RPBE//r²SCAN+rVV10 gives the reaction RuCp2 → C10H9Ru* + H* (by C-H scission, on the surface's metal atoms; RuCp2 = bis(cyclopentadienyl)ruthenium) on (110)-oriented W with a (2×1) superstructure of O in threefold hollows (one O per two surface W atoms) (supercell area of 1.13 nm²) (remark: r2SCAN+rVV10 missed its lab check on barriers) an energy barrier with respect to the adsorbed state of 1.20 eV and an E_TS − E(separated reactants) of 1.54 eV.
r²SCAN+rVV10 gives the reaction [C6H5N]H* + Ru(EtCp)2 → [C6H5N]Ru(EtCp)* + EtCpH (Ru(EtCp)2 = bis(ethylcyclopentadienyl)ruthenium) at a full inhibitor layer of aniline (bound by aniline → C6H6N* + H*; 1.7 per nm²) on adsorbate-free amorphous HfO₂ (supercell area of 1.19 nm²) (remark: not checked against measurements; crowded by its periodic images; one patch of a glass that a learned potential made) an energy barrier with respect to the adsorbed state of 3.36 eV.